Simulation summary

[PET-OMAD-S (machine-learned potential)] Ga2CuLiSe4 (I-42m, tetragonal): energy of formation = -0.65 eV per atom
[HSE06] ZrHfN (Pmn21, orthorhombic): energy of formation = -1.31 eV per atom
[LAK] InNiGe (F-43m, cubic): energy of formation = -0.05 eV per atom
[SevenNet-0 (machine-learned potential)] CdHg6S7 (R3m): energy of formation = -0.20 eV per atom
[WC] InAuO2 (R-3m, rhombohedral): energy of formation = -0.99 eV per atom
[r2SCAN+SOC] In2Ga3As4Sb (R3m): energy of formation = -0.35 eV per atom
[PBEsol] NiRuCa2Ge2 (P-4m2, tetragonal): energy of formation = -0.55 eV per atom
[PET-MAD-S 1.6+D3(BJ) (machine-learned potential)] SnZnBeSiAs4 (I-4, tetragonal): energy of formation = -0.25 eV per atom
[vdW-DF3-opt2] Al3Sr2 (Fdd2, orthorhombic): energy of formation = -0.24 eV per atom
[r2SCAN] AlLiRb2Cl6 (Fm-3m, cubic): energy of formation = -2.06 eV per atom
[r2SCAN] Ga2In3AsSb4 (R3m, rhombohedral): energy of formation = -0.25 eV per atom
[MACE-MPA-0 (machine-learned potential)] Ca3SrSiGeO8 (C2, monoclinic): energy of formation = -2.94 eV per atom
[r2SCAN] AgScBaS2Te (Cmcm, orthorhombic): energy of formation = -1.56 eV per atom
[PBEsol] In2Au2MgNa (P-3m1, trigonal): energy of formation = -0.34 eV per atom
[LDA] Sr3AsIBr2 (P4/mmm) (remark: doubtful: it includes the strain energy of another functional's geometry): energy of formation = -1.94 eV per atom
[HSE06] Zn2Cd2SeS3 (C2, monoclinic) (remark: doubtful: it includes the strain energy of another functional's geometry): energy of formation = -0.85 eV per atom